{"formula": "Hg2SnGeAs3P", "sg": "P1", "xc": "HSE06", "remark": "doubtful: it includes the strain energy of another functional's geometry", "energy of mixing from Hg2SnGeAs4 and Hg2SnGeP4 in the I-4 structure [meV/atom]": 3.763}